DFT results

crystal	case	functional	remark	result
dissociation of adsorbed HI into adsorbed H and I on Mo(110) with 2.9 preadsorbed (CH$_3$)$_3$CN per nm²	supercell area of 1.75 nm²	r2SCAN+rVV10//rev-vdW-DF2	not checked against measurements	reaction energy E$_{rxn}$, non-interacting separate adsorbates -2.87 eV
surface reaction Al(CH3CH(CH2)CH3)3(ads) + RuF5(ads) → Al(CH3CH(CH2)CH3)3F(ads) + RuF4(ads) on Al/Ru-terminated RuAl(110)	-	optB88-vdW//rev-vdW-DF2	this method puts whole depositions too far uphill	reaction energy E$_{rxn}$, non-interacting separate adsorbates -1.03 eV
α-Al$_2$O$_3$(0001) covered by 5.1 terminal OH and 5.1 bridging OH groups per nm²	etch step *Al + *OH + HBr(g) → *Al-Br + H2O(g) (HBr turning OH into H2O), cell area 1.37 nm²	RPBE//r2SCAN+rVV10	not checked against measurements; other bonds change too	E(separated products) − E(separated reactants) 0.10 eV; reaction energy from separated reactants to adsorbed products -0.21 eV
otherwise hydrogen-covered (000-1) face of 4H-SiC with bilayer steps	reaction BH2* → BH* + H* (decomposition of an adsorbed fragment; the group's H moves to a surface Si atom that is two bonds from its site) at two neighbouring atoms of a step's edge (Si-BH2 and bare Si), 2.62 nm² supercell	RPBE//r2SCAN+rVV10	not checked against measurements	ΔE$_{rxn}$ 0.62 eV
the reaction SiH2I2* → SiHI2* + H* on Si-terminated IrSi(011) (axes b < a < c) precovered with 8.9 Cl per nm²	1.57 nm² cell	optB88-vdW//rev-vdW-DF2	not checked against measurements; it may split as it lands	reaction energy E$_{rxn}$, non-interacting separate adsorbates -0.74 eV
amorphous HfO$_2$ with a surface OH concentration of 6.7 × 10¹⁴ cm⁻²	etch step *Hf + *OH + HF(g) + NH3(g) → *Hf-F + H2O(g) + NH3(g) (HF turning OH into H2O, with NH3 as the proton's relay), 1.19 nm² supercell	ωB97M-V//r2SCAN+rVV10	not checked against measurements; one patch of a glass that a learned potential made; the product is barely a minimum	reaction energy from the separated reactants to the adsorbed products, before desorption -1.36 eV
the reaction COH* → OH* + C* on Al/Cu-terminated η2-CuAl(001) (axes b < c < a)	-	RPBE//rev-vdW-DF2	not checked against measurements	reaction energy E$_{rxn}$, non-interacting separate adsorbates -1.69 eV
CHCCH(O)CHCCH* dissociation to CHCCHCH(O)CC* + H* at the (100) surface of rhodium	-	optB88-vdW//rev-vdW-DF2	not checked against measurements	reaction energy E$_{rxn}$, non-interacting separate adsorbates 0.30 eV
elementary step H$_2$O(ads) + F(ads) → HF(ads) + OH(ads) on θ-CuAl$_2$(101) (Al/Cu termination)	-	optB88-vdW//rev-vdW-DF2	not checked against measurements	reaction energy E$_{rxn}$, non-interacting separate adsorbates 0.66 eV
surface reaction Hf(NH$_3$)Cl_ads → Hf(NH$_3$)_ads + Cl_ads on HfN(100), Hf/N termination	-	r2SCAN+rVV10//rev-vdW-DF2	this method puts whole depositions too far uphill	reaction energy E$_{rxn}$, non-interacting separate adsorbates 0.55 eV
the reaction Pt(PF3)* → Pt* + PF3* on Si-terminated PtSi(011) (axes b < a < c) precovered with 10.1 Si per nm²	1.58 nm² cell	optB88-vdW//rev-vdW-DF2	this method puts whole depositions too far uphill; the surface itself rearranges	reaction energy E$_{rxn}$, non-interacting separate adsorbates 0.75 eV
the reaction OCHC(C)CHO* → CCCHO* + HCO* on Ir(100)	-	optB88-vdW//rev-vdW-DF2	not checked against measurements	reaction energy E$_{rxn}$, non-interacting separate adsorbates 0.04 eV
nitrogen transfer to the surface (HCN* → CH* + N*) on Si-terminated TaSi$_2$(10-12) with an initial Si adatom density of 7.9 nm⁻²	supercell area of 1.53 nm²	rev-vdW-DF2	not checked against measurements; the surface itself rearranges	reaction energy E$_{rxn}$, non-interacting separate adsorbates -0.84 eV
otherwise clean germanium (001)-(2×1) surface	reaction Ga(CH3)2* → GaCH3* + CH3* (decomposition of an adsorbed fragment; the group's CH3 moves to a surface Ge atom that is three or more bonds from its site, and its Ga atom bonds to a surface Ge atom that is two bonds from its site) at the two atoms of one dimer (Ge-Ga(CH3)2 and Ge-CH3), 2.56 nm² supercell	rev-vdW-DF2//r2SCAN+rVV10	not checked against measurements	ΔE$_{rxn}$ -0.21 eV; reaction energy to the product at the most stable site found -0.60 eV
the reaction Ti(CH3CH(CH3)O)2* → TiO(CH3CH(CH3)O)* + CH3CHCH3* on N/Ti-terminated TiN(100)	-	RPBE//rev-vdW-DF2	this method puts whole depositions too far uphill	reaction energy E$_{rxn}$, non-interacting separate adsorbates -0.27 eV
CH$_3$OH* → CH$_3$O* + H* on Ru(0001) with 1.3 hfac ligands per nm² preadsorbed	1.59 nm² cell, hfac: hexafluoroacetylacetonate	RPBE//rev-vdW-DF2	not checked against measurements	reaction energy E$_{rxn}$, non-interacting separate adsorbates -0.40 eV